Simulation summary

compound & case & method & remark & most stable coverage by energy per molecule (among 3.97, 4.63 and 5.56) [molecules/nm²] \\
\hline
pristine Ag(111) & ordered monolayer of the thiol C4H10S (R-SH → RS* + ½ H2, R = butyl) & optB88-vdW on rev-vdW-DF2 geometries & this kind of calculation missed its lab check; without the metal adatoms that real thiolates bind & 3.97 \\